GFN1-xTB (tight binding) run on ordered InAs0.75Sb0.25 (R3m), -1.5% biaxial strain in the (0001) plane, other dimensions held finished: minimum optical phonon frequency ω_min at the Γ point (imaginary modes negative) = -28.11 1/cm
r2SCAN run on ordered Cs0.5K0.5NaTe (P4mm) finished: minimum optical phonon frequency ω_min at the Γ point (imaginary modes negative) = 51.25 1/cm
PBEsol run on Y2InCu3 (P4mm) finished: minimum optical phonon frequency ω_min at the Γ point (imaginary modes negative) = 74.63 1/cm
MACE-MPA-0 (machine-learned potential) run on MgLaZnIn (F-43m) finished: minimum optical phonon frequency ω_min at the Γ point (imaginary modes negative) = 93.37 1/cm